At the HSE06+D3 level, CuAl2AsSe2 [I-4m2] shows a formation energy of -0.7 eV atom⁻¹.
According to r2SCAN, Y3Te4 [I4/mmm] has a formation energy of -1.6 eV atom⁻¹.
At the r2SCAN level, Rb<sub>5</sub>NdO<sub>4</sub> (rubidium neodymium oxide) [No. 61] shows a formation energy of -1.8 eV atom⁻¹.
According to PBEsol, HfZr<sub>4</sub>N<sub>6</sub> (hafnium zirconium nitride) [No. 63] has a formation energy of -1.8 eV atom⁻¹.
At the PBEsol level, Zr4GaC2 [Cmcm] shows a formation energy of -0.8 eV atom⁻¹.
According to r2SCAN, the Fe-Ni compound Fe<sub>5</sub>Ni<sub>3</sub> [No. 65] has a formation energy of 0.0 eV atom⁻¹.
According to r2SCAN, LaIr<sub>3</sub>B<sub>2</sub> (lanthanum iridium boride) [No. 191] has a formation energy of -0.7 eV atom⁻¹.
In the lab, Os2Si3 (Pbcn) shows a formation enthalpy of -49.5 kcal/mol (298 K). According to r2SCAN+rVV10, Os2Si3 [P-4c2] has a formation energy of -0.4 eV atom⁻¹.
According to r2SCAN+rVV10, PaFeSb<sub>2</sub> (protactinium iron antimonide) [No. 129] has a formation energy of -0.4 eV atom⁻¹.
According to B3LYP, GaAl26P27 [F-43m] has a formation energy of -0.9 eV atom⁻¹.
At the r2SCAN level, alpha-titanium (non-spin-polarized) shows a formation energy of 0.0 eV atom⁻¹.
At the PBEsol level, Ni6PtSb [Fm-3m] shows a formation energy of -0.1 eV atom⁻¹.
According to rev-vdW-DF2, NaHf<sub>3</sub>Te<sub>6</sub> (sodium hafnium telluride) [No. 164] has a formation energy of -0.8 eV atom⁻¹.
According to r2SCAN+rVV10, Ag<sub>8</sub>Cd<sub>4</sub>FeS<sub>4</sub>Se<sub>12</sub>Sn<sub>3</sub> [No. 8] has a formation energy of -0.4 eV atom⁻¹.
At the r2SCAN+rVV10 level, tetragonal Ag2MgSiTe4 [I-4] shows a formation energy of -0.3 eV atom⁻¹.
At the revTPSS level, the Hf-Ti compound HfTi<sub>2</sub> [No. 191] shows a formation energy of 0.0 eV atom⁻¹.
According to r2SCAN, Al<sub>7</sub>C<sub>3</sub>N<sub>3</sub> [No. 186] has a formation energy of -0.8 eV atom⁻¹.
At the r2SCAN level, Sc2SiO5 [C2/c] shows a formation energy of -3.6 eV atom⁻¹.
At the r2SCAN level, Ba<sub>2</sub>YAgO<sub>4</sub> (barium yttrium silver oxide) [No. 123] shows a formation energy of -2.6 eV atom⁻¹.
According to r2SCAN+D4, Bi<sub>2</sub>GeSe<sub>4</sub> [No. 166] has a formation energy of -0.4 eV atom⁻¹.
According to r2SCAN, BaAg<sub>2</sub>S<sub>2</sub> (barium silver sulfide) [No. 164] has a formation energy of -1.1 eV atom⁻¹.
According to r2SCAN, rhombohedral LaGaO3 [R-3c] has a formation energy of -3.0 eV atom⁻¹.
Experiment gives SiSe2 (phase not stated) a formation enthalpy of -177.6 kJ/mol, or -0.6136 eV/atom (single crystal, 298.15 K, fluorine combustion calorimetry). According to r2SCAN+rVV10, SiSe<sub>2</sub> (silicon diselenide) [No. 43] (non-spin-polarized) has a formation energy of -0.5 eV atom⁻¹.
According to r2SCAN, ScHf<sub>2</sub>N<sub>2</sub> (scandium hafnium nitride) [No. 71] has a formation energy of -1.6 eV atom⁻¹.